First-principles data

| Compound | Space group | System | Method | Remark | Result |
|---|---|---|---|---|---|
| SnMgO3 | R3m | - | rigid-ion Morse (force field) | doubtful: the cell is unstable against strain in DFT | bulk modulus 129 GPa |
| MoAs | I41md | - | SCAN | doubtful: it includes the strain energy of another functional's geometry | energy of formation -0.23 eV/atom |
| WTaS4 | - | two-dimensional (2D) nanosheet, biaxial strain ε_∥ = +1.2% | PET-OMat-S (machine-learned potential) | - | energy relative to the unstrained cell 4.468 meV/atom; mean in-plane stress, positive in tension 1.896 N/m |
| Pt4GeV | P-6m2 | +2.4% biaxial strain in the (0001) plane | r²SCAN | - | volume 15.6 Å³/atom |